{"formula": "SnGa₄Se₇", "sg": "Pc", "case": "neutral selenium vacancy (V_Se) (site 6 of 7), 24-atom supercell, referenced to the pure elements", "xc": "SCAN", "remark": "doubtful: it includes the strain energy of another functional's geometry", "defect formation energy [eV]": 2.24}
{"formula": "Mg₄GeSiO₈", "sg": "P3m1", "case": "silver incorporated on the magnesium sublattice (Ag_Mg) (site 2 of 2), x_Ag = 25%", "xc": "GGA-PBE", "cell parameter a [Å]": 6.253, "unit-cell parameter c [Å]": 4.916, "mean dopant–neighbour distance over the 6 closest atoms [Å]": 2.385, "volume change per atom [%]": 7.137}
{"formula": "zinc tin diarsenide (ZnSnAs₂)", "sg": "P3m1", "case": "(112̄0) surface, 4.2 Å slab", "xc": "LDA", "IP [eV]": 5.45}
{"formula": "(100) TaNiSi₂ surface", "sg": "Pmn2₁", "case": "4.1 Å slab", "xc": "GGA-PBE", "average distance from each atom to its closest neighbor [Å]": 2.357, "separation of the film's two opposite outermost atomic planes [Å]": 2.341, "closest atom–atom distance [Å]": 2.278}